{"compound": "monoclinic CaK2IBr3", "space_group": "Cm", "system": "[010] axis strained uniaxially by +1%", "method": "r2SCAN", "remark": "without LO-TO splitting", "top zone-centre optical mode [cm⁻¹]": 199}
{"compound": "tetragonal AuTa", "space_group": "P4/nmm", "method": "PET-OMAD-S (machine-learned potential)", "average volume per atom [Å³/atom]": 17}
{"compound": "AgGa3As2Te2", "space_group": "P-4m2", "method": "B3PW91", "theoretical min. direct gap [eV]": 0.952}
{"compound": "rhombohedral SnY2CaO6", "space_group": "R3", "system": "biaxial ε_∥ = +4.5%, (10-10) plane", "method": "MACE-MPA-0 (machine-learned potential)", "average volume per atom [Å³/atom]": 15}